Co4CuSn5 (P4/mmm) was studied in HSE06 hybrid DFT, where its calculated Eg equals 0.00 eV.
Within PBEsol+DMFT, Hf2VC2N (Imm2) is found to have a long-time d-shell moment in the paramagnet (maximum over sites) of 0.374 μB, a max. d-shell μ_inst of 1.819 μB and a quasiparticle mass enhancement factor m*/mb of 1.321.
Ga3PAsSb (P3m1) (ε_[0001] = -1%, uniaxial) was studied in r2SCAN meta-GGA, where its volume equals 23.7 A^3/atom.
Within HSE06 hybrid DFT, Cs2RbCrF6 (Fm-3m) is found to have a bulk modulus of 34 GPa.